We ran HISS on N on O's site with added H near the interface of amorphous Al2O3 on β-Ga2O3(-201) (β-Ga₂O₃, d = 3.3 Å from interface 1) (remark: one site in one model; a metastable level in HSE06; the passivant doesn't stay bonded at the defect; the same calculation in HSE06 missed its lab check) and found that its (+2/+1) charge transition level above the VBM of β-Ga₂O₃ is 2.23 eV and its (+1/0) charge transition level above the VBM of β-Ga₂O₃ is 1.46 eV.

We ran DFT-HSE06 on V_O near the a-SiO₂/β-Ga₂O₃(-201) interface (β-Ga₂O₃ side of interface 2, 3.0 Å deep, site bound to 4 Ga atoms) (remark: one site in one model; a metastable level; includes a wider rearrangement of the stack; not converged with the cell's size; this method missed its lab check) and found that its (+2/+1) charge transition level above the VBM of β-Ga₂O₃ is 4.04 eV, its transition level below conduction band of β-Ga2O3 (+2/+1) is 0.16 eV, its +2/+1 CTL referenced to the VBM of amorphous SiO₂ is 4.42 eV and its (+2/+1) charge transition level below the CBM of amorphous SiO₂ is 3.05 eV.